[DFT-PBEsol] c-In₂O₃, B-on-In substitution (B_In), C2-symmetric In site, charge +3, 1 unpaired electron, B relaxed off the site: distance r(B–O) to the nearest O (counting atoms neighbouring B or its initial position) = 1.44 Å, d(B–O) for the 2nd closest O neighboring B or its starting site = 1.49 Å, 3rd shortest B–O distance, counting neighbors of B and of its unrelaxed position = 1.51 Å, B–O distance (4th nearest O among the neighbors of B and of its original site) = 1.58 Å, B–O distance (5th nearest O among the neighbors of B and of its original site) = 2.54 Å, B–O distance (6th nearest O among the neighbors of B and of its original site) = 3.04 Å